First-principles data

| Crystal | Space group | System | Functional | Remark | Result |
|---|---|---|---|---|---|
| wurtzite GaN | P63mc | Fe on Ga's site next to a vacancy of Ga, charge -3, spin 5/2, about C1 symmetry, nucleus: Ga with 4 N at 1.85 to 1.99 Å, 3.14 Å from the atom with the most spin | HSE06 hybrid DFT | - | e²qQ/h for ⁶⁹Ga -26.9 MHz; asymmetry parameter η 0.29; site spin magnetisation (Voronoi-cell integration) 0.021 electrons; s-projected spin magnetization within the atom's PAW sphere 0.005 electrons; integrated p spin density inside the atomic PAW sphere 0.010 electrons; d-orbital spin population in the atom's PAW sphere 0.009 electrons |
| monoclinic Ga2O3 | - | P_O, charge 0, spin 1/2, on the O site with 3 Ga at a mean 1.91 Å, about Cs symmetry, nucleus: Ga with 5 O at 1.95 to 2.18 Å and 1 P at 2.27 Å, 2.27 Å from the atom with the most spin, mean of 2 alike | PBEsol on HSE06 geometries | this charge is never the stable one | e²qQ/h for ⁶⁹Ga -29.1 MHz; site spin magnetisation (Voronoi-cell integration) 0.018 electrons |